Computed values

Task: estimate the PBEsol+D3(BJ)-ATM result for neutral Au on the Si site (Au_Si) in NpAu2Si2 (space group I4/mmm) (simulation box of 25 atoms).
Answer: DOS within ~0.4 eV of E_F 1.514 states/eV per atom, spin polarization near E_F 78.57 %, total spin magnetic moment of the cell 19.65 μ_B and largest local spin magnetic moment μ_spin 3.638 μ_B

Q: What does HSE06 hybrid DFT give for NiCuAl3 (11-20) (space group R3m) (thickness t = 6.9 Å) (remark: doubtful)?
A: The DOS within ~0.2 eV of E_F is 0.328 states/eV per atom.

Task: estimate the BEEF-vdW result for Ag2PO4 (space group Fddd).
Answer: DOS within ~0.4 eV of E_F 0.347 states/eV per atom

Task: estimate the DFT (PBEsol) result for TiTaGe (space group I4/mmm).
Answer: formation energy -0.52 eV/atom